(001) Ni3V2 surface in Cmcm, 4.1 Å film by PBEsol -> net magnetic moment μ 0.17 μ_B/atom
Al3Cu5Pt4Ta2Ti2 in Fmm2 by PET-OMat-S (machine-learned potential) -> Debye temperature from elastic constants 279.1 K
AuCuO4Rb10Te2 in I4/mmm by GW (G₀W₀@r2SCAN) -> calculated energy gap 2.15 eV
tetragonal C2Y in I4/mmm, Hf_Y, 1 in 8 by r2SCAN+SOC -> substitution energy 1.22 eV
(001) GaGeMn surface in I4/mmm, 11.5 Å film by r2SCAN -> work function Φ 4.86 eV
chalcopyrite As2GeZn, W_Zn, 1 in 8 by r2SCAN+rVV10 -> substitution energy 3.24 eV
(010) F3N2OSr6 surface in C2/m, 5.6 Å film by HSE06 (remark: doubtful: the average over energy may be far from the value at the Fermi level itself, and can even change the other way) -> DOS near E_F (about ±0.2 eV) 0.248 states/eV per atom
K5AuCl4 in C2/m, Sr substituting for K (next to 6 Cl), 1 in 25 by PBEsol+D3 (remark: doubtful) -> net spin magnetization integrated over the cell 0.499 μ_B, maximum local spin moment 0.038 μ_B
SeZr2 in P63/mmc, S_Se, 1 in 8 by HSE06 -> substitution energy -0.48 eV
Co8Al3Si5 in P1 by HSE06 (remark: doubtful: it includes the strain energy of another functional's geometry) -> alloy formation enthalpy from the P213 parent compounds CoSi and CoAl -168.5 meV atom⁻¹
AuAg2SiSe4 in I-42m, (100) surface, 11.5 Å film by PET-MAD-S 1.6 (machine-learned potential) -> surface formation energy 0.28 J m⁻²
Au8Ti in I4/mmm, Pt_Au (next to 11 Au and 1 Ti), 1 in 24 by LDA -> DOS near E_F (about ±0.4 eV) 0.688 states/eV per atom
LiCd2InTe4 in I-42m, Mg substituting for In, 1 in 4 by HSE06 (remark: doubtful: it includes the strain energy of another functional's geometry) -> substitution energy 0.38 eV
(110) Cu2V surface in I4/mmm, 8.8 Å film by HISS -> work function Φ 3.95 eV
HfTaIr6 in Fm-3m by AM05 (remark: doubtful: it includes the strain energy of another functional's geometry) -> alloy formation enthalpy from the Pm-3m parent compounds TaIr3 and HfIr3 -10.59 meV atom⁻¹
6H-SZn in P63mc, Si_S (site 1 of 3), 1 in 24 by PET-OMat-S (machine-learned potential) -> substitution energy 4.16 eV
(010) BaGaSb3Sn surface in P21/m, 9.0 Å film by PBEsol -> surface formation energy 0.42 J m⁻²
HfSb in P213 by r2SCAN -> lattice parameter along the a axis 5.611 Å, D_calc 11.29 g/cc, average nearest-neighbor distance 2.924 Å, mean nearest-neighbour (NN) distance of hafnium for a coordination number of 13 3.211 Å; vs experiment: a = 5.59 Å (FeSi type (B20))
Fr2PtTe2 in Immm, Vac_Pt⁰, 35-atom cell by HSE06 (remark: doubtful) -> calculated widest DOS gap near the Fermi level E_F 0.763 eV
(100) FeLiO3 surface in Pnna, 7.1 Å film by r2SCAN (remark: not the ground state) -> surface formation energy 1.18 J m⁻²
In5LiS4Se4 in P-42m by PBEsol -> formation energy -0.62 eV/atom
In5AlAs6 in P31m, (10-10) surface, 12.7 Å film by N12-SX -> calculated min. direct gap 1.581 eV
NiPdTi2 in Pm by vdW-DF3-opt2 -> DOS near E_F (about ±0.4 eV) 1.095 states/eV per atom
MnFe in R-3m by LDA -> net magnetic moment μ 1.43 μ_B/atom